DFT results

amorphous In-Ga-Zn oxide (In:Ga:Zn = 5:1:6), O atom (neighbours Zn at 1.93 Å (which has 4 O), Zn at 1.94 Å (4 O), Ga at 2.02 Å (5 O), In at 2.25 Å (6 O)), defect-free, quenched sample 6 | LAK ΔSCF on r2SCAN geometries (remark: not checked against measurements; a learned potential made the glass) | ΔEB(O 1s) with respect to the pristine-film O average: -0.17 eV
wurtzite ZnS with Cd on 16.7% of the cation sites, stress-free, one quasi-random Zn40Cd8S48 cell, uniform polarization reversal through the layered hexagonal structure | HSE06 on r2SCAN+rVV10 geometries (remark: not checked against measurements) | barrier height for polarization switching: 312.4 meV per formula unit
a-Ga-Zn-O (cation ratio Ga:Zn = 1:1), O atom (neighbours Ga at 1.83 Å (which has 4 O), Zn at 1.92 Å (3 O), Zn at 1.92 Å (4 O); 2.86 Å from the defect) at an O vacancy (charge 0; the missing O was bonded to 1 Ga and 2 Zn; nearest metals Ga at 1.5 Å, Zn at 1.6 Å, Zn at 1.7 Å, Zn at 3.5 Å and Zn at 3.6 Å) | r2SCAN with a full core hole (remark: such values missed their lab check; a learned potential made the glass) | oxygen K-edge absorption threshold shift ΔE relative to the same atom in the absence of the defect: -0.20 eV | change in oxygen K-edge X-ray absorption centroid energy from that of the same atom without the defect: 0.01 eV
Ge3≡Ge• dangling bond near the SiO₂/Ge(001) interface, depth in Ge = 0.7 Å, relative to interface 1 | HSE06 hybrid DFT (remark: one site in one model; this method failed its lab check on Si and SiC) | disproportionation energy U_eff for 2 D^q → D^(q+1) + D^(q−1), q = 0: 0.38 eV
the reaction Ir(hfac)(CO)2* → Ir(hfac)(CO)* + CO* on Ir(111) precovered with 11.2 Al per nm², 1.61 nm² cell, hfac: hexafluoroacetylacetonate | r2SCAN+rVV10//rev-vdW-DF2 (remark: the same calculation in rev-vdW-DF2 missed its lab check on clean surfaces' barriers; the surface itself rearranges; the search may have missed a lower arrangement of the layer; it binds differently on the clean surface) | TS energy shift, covered minus clean surface, gas-referenced: -2.21 eV
ordered Hf₀.₅Zr₀.₅O₂ (Pc), oxygen divacancy, on the O site with 2 Hf + 1 Zr neighbours at a mean 2.11 Å and the O site with 2 Hf + 2 Zr neighbours at a mean 2.19 Å, net spin 1 μB at charge +3 and 0 μB at charge +2, metastable configuration at charge +3 | DD-r2SCAN (remark: one charge is never the lowest (negative U); the pair isn't bound at some charges; from an extrapolated curve; such barriers missed their lab check, and real ones can be far lower) | classical electron capture barrier at charge +3 from the configuration coordinate diagram: 0.57 eV
polar Pca2₁ phase of Hf₀.₅Zr₀.₅O₂ with 3.12 cat.% Y and 3.12 cat.% P, zero stress, one Hf₁₅Zr₁₅YPO₆₄ SQS supercell, coherent switching, oxygen moving across the cation planes, Pbcm pathway | HSE06 on r2SCAN+rVV10 geometries | calculated band-gap energy (at the transition state): 5.22 eV
Zn replacing Cu at the (112)[11̄0] STGB in θ-CuAl₂, Γ = 1/0.83 atoms/nm² | r2SCAN meta-GGA (remark: not checked against measurements; the fracture surfaces are metastable) | ΔW_sep per solute atom (Rice-Wang), solute at the most stable site of either fracture surface, negative for embrittlement: -0.35 eV | Δ(2γ_int), solute at its most stable site on either fracture surface: -0.07 J/m² | solute segregation energy to the free surface of CuAl₂, substitutional bulk reference, most favourable site on either fracture surface (negative favours segregation): -0.50 eV
clean RuAl(110), ordered monolayer of the phosphonic acid C4H11O3P (R-PO(OH)2 → RPO3H* + ½ H2, R = butyl), 3.99 molecules/nm², 1 per cell | r2SCAN+rVV10 on rev-vdW-DF2 geometries (remark: this kind of calculation missed its lab check; r2SCAN+rVV10's magnetism here may be an artefact; such changes were mostly too negative) | overlayer-induced change in work function ΔW: -1.07 eV
reaction Al(CH3CH(CH2)CH3)(dmap)* → Al(dmap)* + CH3CH(CH2)CH3* on Al-terminated Ni2Al3(10-11), dmap: 1-dimethylamino-2-propoxide | rev-vdW-DF2 (remark: this method missed its lab check) | activation energy (Ea) relative to the adsorbed reactant state: 1.02 eV
amorphous SiOC (9 at.% C, no H, modeled as Si₄₂C₁₀O₆₄), reaction Si-O + HBr → Si-Br + H-O of one molecule with one Si-O bond, attack on Si bonded to 4 O, cleaving one typical 1.63 Å bond to O that bridges 2 Si at 134° | rev-vdW-DF2 on r2SCAN+rVV10 geometries (remark: not checked against measurements; the glass is a bond-switching model) | insertion energy of the intact molecule from the gas phase to a site beside the bond in the empty glass: -0.37 eV
substitutional Zn on the W site in amorphous Ru₄₆W₂₈N₂₆, average over sites | RPBE on r2SCAN geometries (remark: not checked against measurements; a learned potential made the glass; only 1 site gave a value; sites were chosen for an easy hop of the host's atom) | Eb(solute–V_W), neighbouring pair, positive for attraction: -0.74 eV | activation energy of the vacancy hop relative to that of W itself (difference in barriers minus vacancy binding): -0.15 eV